{"formula": "Fe at the Cu(111)/bcc Ta(110) coincidence interface", "case": "solute coverage 1 atom per 0.78 nm², 14:10 coincidence cell, 10.2° rotation, Ta strained 3.1% and -2.7%", "xc": "RPBE", "remark": "the same calculation in r2SCAN missed its lab check; an idealized interface, with no sites tried inside the Ta; the conductor would break within itself first", "Rice-Wang ΔW_sep per solute, solute retained on the cleaved Cu surface (< 0 embrittling) [eV]": 0.32}
{"formula": "F at the Σ9 (114)[1-10] symmetric tilt grain boundary in fcc Cu", "case": "one solute atom per 1.08 nm²", "xc": "RPBE", "remark": "only its sign in r2SCAN was checked against measurements", "Δ(2γ_int) per solute atom in the Rice-Wang model, solute in the as-cleaved position (negative = embrittling) [eV]": -1.85}
{"formula": "Ru at the Rh(111)/N-terminated wurtzite AlN(000-1) coincidence interface", "case": "one solute atom per 0.75 nm², with AlN strained -0.1% and -0.1% to fit a 4:3 surface-cell match at 30° rotation", "xc": "r²SCAN", "remark": "this method missed its lab check; an idealized interface, with no sites tried inside the AlN; includes a transfer of charge that parted faces wouldn't have", "free-surface minus interface segregation energy per solute atom (Rice-Wang, negative = embrittling), with the solute on the AlN fracture surface [eV]": 0.56, "change in interfacial work of separation ΔW_sep per area, solute on the AlN side after fracture [J/m^2]": 0.12}
{"formula": "C substituting for Si at the coincidence interface of tetragonal MoSi2(110) with Ru(0001)", "case": "solute coverage 1 atom per 1.24 nm², 7:19 coincidence cell, 4.2° rotation, Ru strained 1.6% and 1.3%", "xc": "GGA-PBEsol", "remark": "the same calculation in r2SCAN missed its lab check; an idealized interface, with no sites tried inside the Ru; the conductor would break within itself first", "free-surface minus interface segregation energy per solute atom (Rice-Wang, negative = embrittling), with the solute on the MoSi2 fracture surface [eV]": 0.00}
{"formula": "Ge segregant at the O-terminated Mo(110)/SiO2(0001) coincidence interface (SiO2 as α-quartz)", "case": "one solute atom per 1.19 nm², with SiO2 strained -0.9% and -4.3% to fit a 17:6 surface-cell match at 4.7° rotation", "xc": "RPBE", "remark": "the same calculation in r2SCAN missed its lab check; an idealized interface, with no sites tried inside the SiO2; the partner has distorted; the conductor would break within itself first; the fracture surfaces are metastable; the bare oxygen-rich face may have a lower form", "Rice-Wang ΔW_sep per solute, solute retained on the cleaved Mo surface (< 0 embrittling) [eV]": -2.27}
{"formula": "Ti substituting for Si at the coincidence interface of Si-terminated CoSi2(111) with N-terminated WC-type TaN(0001)", "case": "one solute atom per 0.86 nm², matched at 7:12 surface cells, rotated by 10.9°, TaN strained by -2.2% and -2.2%", "xc": "r²SCAN", "remark": "this method missed its lab check; an idealized interface, with no sites tried inside the TaN; a lower structure may exist; the clean interface may be only metastable; the conductor would break within itself first; the fracture surfaces are metastable", "free-surface minus interface segregation energy per solute atom (Rice-Wang, negative = embrittling), with the solute on the TaN fracture surface [eV]": -0.77, "change in interfacial work of separation ΔW_sep per area, solute on the TaN side after fracture [J/m^2]": -0.14}
{"formula": "Mg substituting for Si at the (113) twin boundary in C54 TiSi2", "case": "one solute atom per 0.72 nm², with a the shortest axis and c the longest", "xc": "r²SCAN", "remark": "not checked against measurements; the fracture surfaces are metastable", "Δ(2γ_int) per solute atom in the Rice-Wang model, solute in the as-cleaved position (negative = embrittling) [eV]": -0.30, "change in work of separation per unit area (solute left in its as-cleaved position) [J/m^2]": -0.07, "solute segregation energy to the free surface of TiSi2, substitutional bulk reference, no migration to another surface site after cleavage (negative favours segregation) [eV]": -1.92}
{"formula": "Sc at the Cu(111)/Ru(0001) coincidence interface", "case": "solute coverage 1 atom per 0.72 nm², 13:12 coincidence cell, 16.1° rotation, Ru strained -2.7% and -2.7%", "xc": "RPBE", "remark": "the same calculation in r2SCAN missed its lab check; an idealized interface, with no sites tried inside the Ru; the conductor would break within itself first", "Rice-Wang ΔW_sep per solute, solute retained on the cleaved Ru surface (< 0 embrittling) [eV]": -0.15}
{"formula": "tin at the coincidence-lattice interface of ruthenium (0001) with the nitrogen-terminated (111) face of TiN", "case": "one solute atom per 1.01 nm², with TiN strained 0.3% and 0.3% to fit a 16:13 surface-cell match at 13.9° rotation", "xc": "r²SCAN", "remark": "this method missed its lab check; an idealized interface, with no sites tried inside the TiN", "free-surface minus interface segregation energy per solute atom (Rice-Wang, negative = embrittling), with the solute on the TiN fracture surface [eV]": -2.19, "change in interfacial work of separation ΔW_sep per area, solute on the TiN side after fracture [J/m^2]": -0.35}
{"formula": "P occupying W sites at the coincidence-lattice interface of tetragonal WSi2(110) against Ta-terminated TaN(0001) (WC structure)", "case": "one solute atom per 0.71 nm², with TaN strained 3.1% and 2.3% to fit a 4:9 surface-cell match at 0.2° rotation", "xc": "GGA-PBEsol", "remark": "the same calculation in r2SCAN missed its lab check; an idealized interface, with no sites tried inside the TaN; the conductor would break within itself first", "free-surface minus interface segregation energy per solute atom (Rice-Wang, negative = embrittling), with the solute on the TaN fracture surface [eV]": -3.06}
{"formula": "RhAl(110)/O-terminated α-quartz SiO2(0001) coincidence interface with Mo substituted on Rh sites", "case": "one solute atom per 1.25 nm², with SiO2 strained 0.9% and -1.1% to fit a 10:6 surface-cell match at 0° rotation", "xc": "RPBE", "remark": "the same calculation in r2SCAN missed its lab check; an idealized interface, with no sites tried inside the SiO2; the partner has distorted; the conductor would break within itself first; the fracture surfaces are metastable; the bare oxygen-rich face may have a lower form", "free-surface minus interface segregation energy per solute atom (Rice-Wang, negative = embrittling), with the solute on the RhAl fracture surface [eV]": 0.65}
{"formula": "Co solute at the Ir(111)∥BLG coincidence-lattice interface", "case": "1 solute per 0.83 nm², 13:16 surface-cell coincidence, twist 13.9°, graphene strain -0.5% and -0.5%", "xc": "rev-vdW-DF2", "remark": "the same calculation in r2SCAN missed its lab check; an idealized interface, with no sites tried inside the graphene", "Rice-Wang ΔW_sep per solute, solute retained on the cleaved Ir surface (< 0 embrittling) [eV]": 0.00}
{"formula": "tin at the coherent Ir(111)//Ru(0001) interphase boundary", "case": "solute coverage 1 atom per 0.77 nm², 1:1 coincidence cell, 0° rotation, Ru strained 0.5% and 0.5%", "xc": "r²SCAN", "remark": "this method missed its lab check; an idealized interface, with no sites tried inside the Ru; the conductor would break within itself first", "Rice-Wang ΔW_sep per solute, solute retained on the cleaved Ir surface (< 0 embrittling) [eV]": -2.07, "solute-induced change in work of separation, with the solute on the Ir side after fracture [J/m^2]": -0.43}
{"formula": "Cu substituting for Ni at the coincidence interface of NiAl(110) with bcc Ta(110)", "case": "one solute atom per 0.70 nm², matched at 2:3 surface cells, rotated by 0°, Ta strained by 0.1% and 0.1%", "xc": "r²SCAN", "remark": "this method missed its lab check; an idealized interface, with no sites tried inside the Ta; the conductor would break within itself first", "Rice-Wang ΔW_sep per solute, solute retained on the cleaved Ta surface (< 0 embrittling) [eV]": 0.49, "solute-induced change in work of separation, with the solute on the Ta side after fracture [J/m^2]": 0.11}
{"formula": "metastable Al-terminated θ-CuAl2(001)/Ta-terminated WC-type TaN(0001) coincidence interface with Si substituting for Al", "case": "one solute atom per 1.08 nm², with TaN strained 0.1% and -3.7% to fit a 3:15 surface-cell match at 15° rotation", "xc": "GGA-PBEsol", "remark": "the same calculation in r2SCAN missed its lab check; an idealized interface, with no sites tried inside the TaN; the clean interface may be only metastable; the fracture surfaces are metastable; the conductor would break within itself first", "free-surface minus interface segregation energy per solute atom (Rice-Wang, negative = embrittling), with the solute on the TaN fracture surface [eV]": -0.54}
{"formula": "interstitial B at the (211) twin boundary in C11b MoSi2", "case": "area per solute atom of 0.85 nm²", "xc": "RPBE", "remark": "not checked against measurements", "Δ(2γ_int) per solute atom in the Rice-Wang model, solute in the as-cleaved position (negative = embrittling) [eV]": -0.04}
{"formula": "Y at the Σ5 (210)/[001] symmetric tilt GB in body-centred cubic Mo", "case": "area per solute atom of 0.89 nm²", "xc": "RPBE", "remark": "only its sign in r2SCAN was checked against measurements", "Δ(2γ_int) per solute atom in the Rice-Wang model, solute in the as-cleaved position (negative = embrittling) [eV]": -0.85}
{"formula": "interfacial S at coincident Ru(0001)/TaN(0001) (WC type, N-terminated)", "case": "one solute atom per 1.01 nm², with TaN strained 2.2% and 2.2% to fit a 16:13 surface-cell match at 13.9° rotation", "xc": "r²SCAN", "remark": "this method missed its lab check; an idealized interface, with no sites tried inside the TaN; the fracture surfaces are metastable", "free-surface minus interface segregation energy per solute atom (Rice-Wang, negative = embrittling), with the solute on the TaN fracture surface [eV]": -1.45, "change in interfacial work of separation ΔW_sep per area, solute on the TaN side after fracture [J/m^2]": -0.23}
{"formula": "Ge at the (11-21)[1-100] symmetric tilt grain boundary in hcp Ru", "case": "one solute atom per 0.84 nm²", "xc": "r²SCAN", "remark": "only its sign was checked against measurements; the host has moments that may be an artifact", "solute-induced change in the work of separation per solute atom in the Rice-Wang model, lowest-energy site on either fracture surface (negative = embrittling) [eV]": -1.83, "change in work of separation per unit area (solute at its most stable site on either fracture surface) [J/m^2]": -0.35}
{"formula": "interstitial B at the coincidence interface of C54 TiSi2(001) with Si-terminated 3C-SiC(111)", "case": "a single solute atom per 0.59 nm², 3:7 in-plane cell ratio, misoriented by 10.7°, SiC strained 1.6%/1%, shortest axis taken as a and longest as c", "xc": "GGA-PBEsol", "remark": "the same calculation in r2SCAN missed its lab check; an idealized interface, with no sites tried inside the SiC; may depend strongly on the coverage; a lower, rearranged form isn't counted", "free-surface minus interface segregation energy per solute atom (Rice-Wang, negative = embrittling), with the solute on the TiSi2 fracture surface [eV]": -0.63}
{"formula": "H at the Cu(111)/N-terminated wurtzite AlN(000-1) coincidence interface", "case": "one solute atom per 0.72 nm², with AlN strained -2.2% and -2.2% to fit a 13:9 surface-cell match at 13.9° rotation", "xc": "RPBE", "remark": "the same calculation in r2SCAN missed its lab check; an idealized interface, with no sites tried inside the AlN; the cell's two interfaces act on each other across the thin layer; the fracture surfaces are metastable; the conductor would break within itself first; includes a transfer of charge that parted faces wouldn't have", "free-surface minus interface segregation energy per solute atom (Rice-Wang, negative = embrittling), with the solute on the AlN fracture surface [eV]": -1.71}
{"formula": "Zn at the fcc Al Σ5 (310)[001] symmetric tilt GB", "case": "area per solute atom of 1.01 nm²", "xc": "GGA-PBEsol", "remark": "only its sign in r2SCAN was checked against measurements", "solute-induced change in the work of separation per solute atom in the Rice-Wang model, lowest-energy site on either fracture surface (negative = embrittling) [eV]": -0.13}
{"formula": "Zr segregated at the Σ9 (221)[1-10] symmetric tilt grain boundary in fcc Rh", "case": "area per solute atom of 0.87 nm²", "xc": "GGA-PBEsol", "remark": "only its sign in r2SCAN was checked against measurements", "solute-induced change in the work of separation per solute atom in the Rice-Wang model, lowest-energy site on either fracture surface (negative = embrittling) [eV]": -0.02}
{"formula": "Ni at the Rh(111)/TaN(0001) coincidence interface with Ta-terminated WC-type TaN", "case": "one solute atom per 1.00 nm², with TaN strained 1.5% and 1.5% to fit a 16:13 surface-cell match at 13.9° rotation", "xc": "r²SCAN", "remark": "this method missed its lab check; an idealized interface, with no sites tried inside the TaN; the host has moments that may be an artifact; the conductor would break within itself first", "Rice-Wang ΔW_sep per solute, solute retained on the cleaved Rh surface (< 0 embrittling) [eV]": -0.01, "solute-induced change in work of separation, with the solute on the Rh side after fracture [J/m^2]": 0.00}
{"formula": "substitutional Ti on the Si sublattice at the Σ9 (221)[1-10] symmetric tilt boundary of CaF2-type CoSi2", "case": "area per solute atom of 1.27 nm²", "xc": "RPBE", "remark": "not checked against measurements", "solute-induced change in the work of separation per solute atom in the Rice-Wang model, lowest-energy site on either fracture surface (negative = embrittling) [eV]": 0.93}
{"formula": "Si-site B substitution at the coincidence interface joining tetragonal MoSi2(110) to O-terminated α-quartz-type SiO2(0001)", "case": "one solute atom per 1.59 nm², with SiO2 strained 4.4% and 4% to fit a 9:7 surface-cell match at 19° rotation", "xc": "r²SCAN", "remark": "this method missed its lab check; an idealized interface, with no sites tried inside the SiO2; the partner has distorted; the fracture surfaces are metastable; a lower, rearranged form isn't counted; the conductor would break within itself first; the bare oxygen-rich face may have a lower form", "free-surface minus interface segregation energy per solute atom (Rice-Wang, negative = embrittling), with the solute on the MoSi2 fracture surface [eV]": 0.16, "change in interfacial work of separation ΔW_sep per area, solute on the MoSi2 side after fracture [J/m^2]": 0.02}
{"formula": "Ti-for-Al substitution at the coincidence-site-lattice interface of θ-CuAl2(001) (Al-terminated) and TiN(001)", "case": "one solute atom per 0.72 nm², with TiN strained 0.3% and 0.3% to fit a 1:4 surface-cell match at 0° rotation", "xc": "GGA-PBEsol", "remark": "the same calculation in r2SCAN missed its lab check; an idealized interface, with no sites tried inside the TiN", "free-surface minus interface segregation energy per solute atom (Rice-Wang, negative = embrittling), with the solute on the CuAl2 fracture surface [eV]": 0.31}
{"formula": "S at the coincidence interface of Mo(110) with Ta-terminated WC-type TaN(0001)", "case": "one solute atom per 1.05 nm², matched at 15:14 surface cells, rotated by 0.4°, TaN strained by 1.4% and -0.7%", "xc": "GGA-PBEsol", "remark": "the same calculation in r2SCAN missed its lab check; an idealized interface, with no sites tried inside the TaN", "free-surface minus interface segregation energy per solute atom (Rice-Wang, negative = embrittling), with the solute on the TaN fracture surface [eV]": -4.24}
{"formula": "Sn at the Σ3 (111)[1-10] symmetric tilt grain boundary in fcc Ir", "case": "one solute atom per 0.77 nm²", "xc": "GGA-PBEsol", "remark": "only its sign in r2SCAN was checked against measurements", "solute-induced change in the work of separation per solute atom in the Rice-Wang model, lowest-energy site on either fracture surface (negative = embrittling) [eV]": -2.03}
{"formula": "tetragonal MoSi2(110) ∥ 3C-SiC(111) (Si-terminated) coincidence interface with Ru on an Si site", "case": "one solute atom per 0.71 nm², with SiC strained -2% and -2.3% to fit a 4:9 surface-cell match at 0.1° rotation", "xc": "RPBE", "remark": "the same calculation in r2SCAN missed its lab check; an idealized interface, with no sites tried inside the SiC; includes a transfer of charge that parted faces wouldn't have", "free-surface minus interface segregation energy per solute atom (Rice-Wang, negative = embrittling), with the solute on the SiC fracture surface [eV]": 0.56}
{"formula": "O substituting for N at the Σ7 (21-30) twin boundary in WC-type TaN", "case": "area per solute atom of 0.90 nm²", "xc": "r²SCAN", "remark": "not checked against measurements; the cut leaves faces that lie above the crystal's plain ones", "solute-induced change in the work of separation per solute atom in the Rice-Wang model, lowest-energy site on either fracture surface (negative = embrittling) [eV]": -0.71, "change in work of separation per unit area (solute at its most stable site on either fracture surface) [J/m^2]": -0.13, "E(solute at its most stable site on either fracture surface) − E(solute substituted in bulk TaN) [eV]": -2.07}
{"formula": "W_Ru substitutional defect at the coincidence-site interface of RuAl(110) and TiN(111) with Ti termination of TiN", "case": "one solute atom per 1.64 nm², with TiN strained 1.7% and -1.2% to fit a 13:21 surface-cell match at 11.3° rotation", "xc": "RPBE", "remark": "the same calculation in r2SCAN missed its lab check; an idealized interface, with no sites tried inside the TiN; the conductor would break within itself first", "free-surface minus interface segregation energy per solute atom (Rice-Wang, negative = embrittling), with the solute on the RuAl fracture surface [eV]": -0.95}